At the r2SCAN meta-GGA level, O at a vacancy of Al near Al on Zr's site in Al3 Zr4 (P6/mmm) (on one Zr 2d site) shows a distance from the O defect atom to the nearest Al site of the perfect lattice of 1.57 Å.